Computed values

r2SCAN on r2SCAN+rVV10 geometries predicts that a surface N atom (bonded to H and 3 Ti, and to Al of the adsorbate; 0.2 Å above the adsorbate-free surface's top heavy atom) beside the adsorbed product of the step N-H* + AlMe2(OiPr) → N-AlMe(OiPr)* + CH4 on fully NH-covered TiN(111), with NH on the N sites that continue the bulk lattice (areal coverage of 1.08 per square nanometer) (remark: an idealized termination; the product may have lower forms) has a ground-state QTAIM charge of N of -1.70 e and an atoms-in-molecules (AIM) charge on N with the core vacancy present and its charge counted of -1.47 e. r2SCAN with semicore states gives an O atom (bonded to 4 In at 2.17 to 2.29 Å) in amorphous In-Ga oxide (In:Ga = 2:1) (defect-free, quenched sample 7) (remark: such values missed their lab check; a learned potential made the glass) a nuclear quadrupole coupling constant C_Q of ¹⁷O of -2.12 MHz. rev-vdW-DF2 gives the band of the C-C stretch of CH3 bonded to C (mixed with the skeletal bend at C bonded to three C and Pt; skeletal bend at Pt bonded to seven C and two Ru; one mode per cell) at the reacting site after the step Pt(MeCp)Me3 → Pt(MeCp)Me2* + Me* on Ru(0001) surface with a (2×2) overlayer of O in hcp hollows at 0.25 ML coverage (computational cell 1.0 nm² in area) (remark: not checked against measurements; the product may have lower forms) an IR intensity per cell from the dynamic dipole normal to the surface of 0.2 km/mol. r2SCAN on HSE06 geometries gives a Be substitutional on Hf in m-hafnium oxide (charge -1, spin 1/2, about C1 symmetry, nucleus: O with 3 Hf at 2.05 to 2.10 Å, 2.83 Å from the atom with the most spin) (remark: this charge is never the stable one) a nuclear quadrupole coupling constant of ¹⁷O of 0.90 MHz and a local spin population from Voronoi analysis of 0.017 electrons. PBEsol on HSE06 geometries gives an Os substitutional on Al in wurtzite aluminum nitride (charge -1, spin 1, about C3v symmetry, nucleus: Al with 4 N at 1.87 to 1.93 Å, 3.27 Å from the atom with the most spin, mean of 3 alike) a ²⁷Al quadrupolar coupling constant of 4.67 MHz and a local spin population from Voronoi analysis of 0.004 electrons. HSE06 hybrid DFT gives the O interstitial near the interfaces of a Hf0.5Zr0.5O2/SiO2/Si(001) gate stack (0.6 Å into the Si from interface 1, the upper (001) face of Si against SiO2, bonded to 2 Si at charge 0) (remark: one site in one model; shallow levels aren't counted; the defect moves or rebonds away from this site) a defect charge stable across the Si bandgap of 0.00 e. r2SCAN+rVV10 gives the polar Pca2₁ phase of Hf0.75Zr0.25O2 with 3.12 cat.% Ti (no applied stress, random alloy modelled by one Hf23Zr8TiO64 SQS, single-domain, axis convention: 1 the longest axis, 3 parallel to P on the fluorite-referenced branch) (remark: not checked against measurements) a piezoelectric strain coefficient d33 of -2.3 pm/V, a piezoelectric strain coefficient d31 of -3.5 pm/V, a piezoelectric strain coefficient d32 of -2.2 pm/V, a piezoelectric strain coefficient d15 of -3.5 pm/V, a piezoelectric strain coefficient d24 of 7.1 pm/V and a d33,f (clamped film, along c) of -3.95 pm/V. RPBE//rev-vdW-DF2 gives the reaction Rh(CH2CHCHCH2)(Cp)* → Rh(CH2CHCCH2)(Cp)* + H* on Rh(211) precovered with 1.7 (Cp) per nm² (slab area 1.78 × 10⁻¹⁴ cm² per cell) (remark: the layer rearranges into a higher form than its reference, and a lower one may exist; the search may have missed a lower arrangement of the layer) an apparent activation barrier, referenced to the gas-phase reactant of 1.53 eV. optB86b-vdW gives a 4-layer stack of WSi2N4 in AbBcBbA BcCaCcB CaAbAaC BcCaCcB stacking (bottom-up stacking notation, uppercase anions) (remark: not checked against measurements) a lattice constant set equal to that of the freestanding monolayer of 2.908 Å, a potential step (top vacuum minus bottom vacuum) of 141.2 mV and a P_2D (out of plane, positive upward) of 1.25 pC/m. r2SCAN meta-GGA gives Ti substituting for Ru at the coincidence interface of RuAl(110) with N-terminated TiN(111) (substitution at the most open Ru site, coverage one solute per 1.64 nm², 13 and 21 surface cells matched, relative rotation 11.3°, TiN strained 1.7% and -1.2%) (remark: not checked against measurements; an idealized interface, with no sites tried inside the TiN) a segregation energy relative to a substitutional site in bulk RuAl (negative = favorable segregation) of -0.60 eV. r2SCAN+rVV10//rev-vdW-DF2 predicts that the dissociation of adsorbed CHCHN into adsorbed HCN and CH on Ni/Si-terminated NiSi(010) (lattice parameters b < a < c) (remark: the same calculation in rev-vdW-DF2 missed its lab check; the barrier may be too low, as DFT didn't follow the whole path) has a forward barrier Ea,fwd, referenced to the adsorbed reactant of 1.34 eV. LAK on r2SCAN geometries gives an O atom (bonded to 1 Ga and 2 Zn; 3.26 Å from the defect) at an O vacancy with one H 3.9 Å away (charge -1; as H on metal; the missing O was bonded to 3 Ga; the metals nearest to the vacant site are Ga at 1.3 Å, Ga at 1.5 Å, Zn at 1.8 Å, Zn at 3.2 Å and Zn at 3.3 Å) in Ga-Zn-O in the amorphous phase (Ga:Zn at. ratio 1:1) (remark: such values missed their lab check; a learned potential made the glass; metals trap two of the electrons) a nuclear quadrupole coupling constant C_Q of ¹⁷O of 5.23 MHz. RPBE//rev-vdW-DF2 gives the reaction MoCp2Cl2* + H* → MoCpCl2* + CpH* on Mo(110) precovered with 11.4 H per nm² (1.75 nm² cell) (remark: the clean surface was searched harder than the layer; only an estimate, as no saddle converged; it binds differently on the clean surface; the clean surface's cell may differ in width; the clean surface's value is doubtful) a transition-state destabilisation relative to the clean surface, both energies referenced to the gas (positive = less stable) of 0.76 eV. rev-vdW-DF2 gives the reaction Al(N(CH3)2)(acac)* → Al(acac)* + N(CH3)2* on Al/Ru-terminated RuAl(110) (acac: acetylacetonate) (remark: this method puts whole depositions too far uphill) an energy of reaction with all species adsorbed separately of 0.57 eV. LAK ΔSCF on r2SCAN geometries gives an In atom (with a share of the trapped electrons; neighbours O at 2.06, 2.20, 2.27 and 2.40 Å; nearest metal Zn at 2.57 Å; 1.93 Å from the defect) at an O vacancy (charge 0; the missing O was bonded to 2 In and 2 Zn; nearest metals Zn at 1.5 Å, In at 1.9 Å, In at 2.3 Å, Zn at 2.3 Å and Zn at 3.5 Å) in amorphous In-Ga-Zn-O (In:Ga:Zn = 3:1:1) (remark: not checked against measurements; a learned potential made the glass; it may ionize in a larger cell) an In 3d XPS binding energy shift vs. the mean over In atoms in the defect-free film of -0.48 eV. RPBE//rev-vdW-DF2 gives an acac adlayer on the Al-terminated (10-11) surface of Ni2Al3 (1.93 nm² cell, acac: acetylacetonate) (remark: not checked against measurements) an average formation energy ΔE_form per adsorbed species at 3.6 adsorbates/nm², with gaseous CH4, H2O and H2 as references of 5.21 eV. LC-ωPBE-D3(BJ)/SMD//B3LYP-D4 predicts that hydrolytic Si–N scission by the acid H3O⁺(aq) in a Si(NH2)2(OH)-NHSiH3 cluster representing silicon nitride (4 extra explicit H2O, [etchant] = 1 M, associative pathway) (remark: this method missed its lab check; in ωB97M-V/SMD it lies below a neighboring minimum, so is no barrier from that side) has a Gibbs energy ΔG of transition state 2 (transfer of hydrogen) relative to the infinitely separated reactants at 25 °C of -20.5 kJ mol⁻¹ and a free energy at 25 °C of the third activated complex (2 hydrogen transfers) with the separated reactants taken as zero of -16.0 kJ mol⁻¹. HSE06 hybrid DFT predicts that a pair made of a Ti substitutional on Ga and a Li substitutional on Ga in beta-gallium oxide (charge +2, spin 3/2, on the Ga site with 4 O at a mean 1.84 Å and the Ga site with 6 O at a mean 2.00 Å, about Cs symmetry, nucleus: Ga with 6 O at 1.93 to 2.06 Å, 4.4 Å from the atom with the most spin, mean of 2 alike) (remark: the ground state is unsure; the isotropic part lacks core polarization) has a ⁶⁹Ga isotropic hyperfine coupling of -18.8 MHz and an axial hyperfine coupling constant b of ⁶⁹Ga (with A∥ = a + 2b) of -0.20 MHz. r2SCAN meta-GGA predicts that a Ru substitutional on Ga in CuAu-type InGaAs2 (M_tot = 0 μ_B at q = +1, M_tot = 1 μ_B at q = 0) (remark: one charge would lose its carrier to a band; this method missed its lab check) has a transition level ε(+/0) measured from the VBM of 0.37 eV and a transition level ε(+/0) measured down from the CBM of -0.07 eV. PBEsol ΔSCF on r2SCAN+rVV10 geometries gives a Cl atom (bonded to 3 Ta of the surface) of reacted SiMe3Cl (split into C2H6Si (on Ta), CH3 (on Ta) and Cl (on Ta)) on bare θ-TaN(0001), ending in Ta (areal coverage of 1.12 per square nanometer) (remark: not checked against measurements; the surface is metastable, as it has a lower form; other products may be lower) a core-level Cl 2p3/2 binding-energy shift (relative to Cl bonded to Si in gaseous SiMe3Cl, after adding the adsorbate-free surface's work function) of -0.34 eV. LAK on r2SCAN geometries gives an O atom (bonded to 2 In and 1 Zn; 3.69 Å from the defect) at an O vacancy (charge 0; the missing O was bonded to 3 In; nearest metals In at 1.6 Å, In at 2.0 Å, In at 2.1 Å, Zn at 3.6 Å and Zn at 3.6 Å) in amorphous In-Zn oxide (In:Zn = 2:1) (remark: such values missed their lab check; a learned potential made the glass) a nuclear quadrupole coupling constant C_Q of ¹⁷O of 2.78 MHz. ωB97M-V/SMD//B3LYP-D4 gives the aqueous-phase reaction of Si(OH)3-OH with water that breaks the Si–O bond (no additional explicit H2O molecules, 1 mol/L etchant, associative route) (remark: this method missed its lab check) an E_elec(RC) rel. to isolated reactants of -18.5 kJ mol⁻¹, an electronic energy of transition state 1 (silicon–oxygen bond formation) referenced to the infinitely separated reactants of 63.5 kJ mol⁻¹, an electronic energy of the intermediate adduct with respect to the isolated reactants of 60.1 kJ mol⁻¹, an electronic energy of TS2 (Si-O bond cleavage and H transfer) relative to the separated reactants of 107.5 kJ mol⁻¹ and an Eel(product complex) − Eel(separated reactants) of -18.5 kJ mol⁻¹. DD-RSH-CAM predicts that a Re substitutional on Al in tetragonal GaAlSb2 [P-4m2] (atomically ordered alloy) (remark: a charge may not be stable) has a minimum stable charge state of -1 e. binary-encounter-Bethe (BEB) theory on G0W0 levels//ωB97X-D3(BJ) predicts that gaseous InCl3(thf) (name: trichloro(tetrahydrofuran)indium) (remark: this method missed its lab check) has a maximum total electron ionization cross section σ_max of 25.9 Å².